Simulation summary

calcium gold antimonide CaAuSb [P6_3mc], +1.6% biaxial strain in the (10-10) plane by r2SCAN-L (remark: doubtful: the average over energy may be far from the value at the Fermi level itself, and can even change the other way) -> density of states within about 0.2 eV of the Fermi level 0.041 states/eV per atom